Computed values

Formula & Symmetry & Case & Functional & Workfunction [eV] \\
\hline
Cu6Zn3Sn3Se4S8 & Cm & (20-1) surface, ending in Cu4Se3S (out of Cu6Se4S2) over Zn3Sn3S6 & r2SCAN & 5.5 \\
ScRu2Al & P4/mmm & (001) surface, ending in ScAl over 2 Ru & r2SCAN & 2.6 \\
GaTi3N2 & P63/mmc & (10-11) surface, ending in Ti over N, Ga (out of GaN), Ti, Ti, Ti, N (out of GaN) and N & r2SCAN & 3.4 \\
C15 Pt2Ca(111) surface & - & outermost layer Ca, subsurface 3 Pt & r2SCAN & 2.0 \\